Simulation summary

When Ge(Ga) in monoclinic gallium oxide (defect charge +1, Ga site with CN = 4, host d(Ga–O) = 1.84–1.87 Å) is calculated with r2SCAN meta-GGA (remark: such values missed their lab check, which had only other elements), the Ga 2p binding energy shift relative to defect-free bulk in the initial-state approximation (single atom 3.0 Å from the defect centre) is 0.51 eV, the Ga 2p binding energy shift relative to defect-free bulk in the initial-state approximation (single atom 3.1 Å from the defect centre) is 0.51 eV, the initial-state ΔEB(Ga 2p), defective minus perfect crystal, for a single atom 3.3 Å from the defect centre (lower signed value of 2 site types there) is 0.36 eV, the initial-state Ga 2p core-level binding energy shift relative to the pristine crystal, averaged over 2 atoms at 3.3 Å from the defect center (higher value of 2 inequivalent site types at that distance) is 0.42 eV and the initial-state Ga 2p core-level binding-energy shift relative to the perfect crystal, averaged over 2 atoms 3.4 Å from the defect center is 0.43 eV.
When the N(i)–Si(Ga) pair in gallium nitride (in the q = 0 charge state) is calculated with r2SCAN meta-GGA (remark: such values missed their lab check, which had only other elements), the Ga 2p binding energy shift relative to defect-free bulk in the initial-state approximation (single atom 2.6 Å from the defect centre) is -0.28 eV, the initial-state Ga 2p core-level binding energy shift relative to the pristine crystal, averaged over 2 atoms at 3.0 Å from the defect center (lower value of 2 inequivalent site types at that distance) is -0.41 eV, the initial-state Ga 2p core-level binding energy shift relative to the pristine crystal, averaged over 2 atoms at 3.0 Å from the defect center (higher value of 2 inequivalent site types at that distance) is 0.16 eV, the Ga 2p binding energy shift relative to defect-free bulk in the initial-state approximation (single atom 3.6 Å from the defect centre) is 0.04 eV and the initial-state Ga 2p core-level binding-energy shift relative to the perfect crystal, averaged over 2 atoms 3.8 Å from the defect center is 0.20 eV.
When the V(Ga)–V(As) pair in CuAu-type In0.5Ga0.5As (q = 0, mostly random alloy modeled by alternating In/Ga (001) layers) is calculated with r2SCAN meta-GGA (remark: such values missed their lab check, which had only other elements; one k-point can split like atoms by about 0.3 eV), the Ga 2p binding energy shift relative to defect-free bulk in the initial-state approximation (single atom 5.2 Å from the defect centre) is -0.37 eV.
We ran r2SCAN meta-GGA on Cl(As) in gallium arsenide (in the q = +2 charge state) (remark: such values missed their lab check, which had only other elements; one k-point can split like atoms by about 0.3 eV) and found that its Ga 2p binding energy shift relative to defect-free bulk in the initial-state approximation (single atom 2.7 Å from the defect centre) is 1.11 eV and its initial-state Ga 2p core-level binding-energy shift relative to the perfect crystal, averaged over 3 atoms 2.8 Å from the defect center is 1.12 eV.
We ran r2SCAN meta-GGA on O(i) in IGZO [P2/m, monoclinic] (Ga/Zn order: rows, defect charge: 0, site: O, coordination: 1 × Ga at 1.94 Å, 3 × In at 2.21–2.23 Å) (remark: such values missed their lab check, which had only other elements) and found that its Ga 2p binding energy shift relative to defect-free bulk in the initial-state approximation (single atom 1.9 Å from the defect centre) is -0.08 eV, its In 3d binding energy shift relative to defect-free bulk in the initial-state approximation (single atom 2.2 Å from the defect centre) is -0.04 eV, its initial-state In 3d core-level binding-energy shift relative to the perfect crystal, averaged over 2 atoms 3.0 Å from the defect center is -0.06 eV and its initial-state Zn 2p core-level binding-energy shift relative to the perfect crystal, averaged over 2 atoms 3.1 Å from the defect center is 0.01 eV.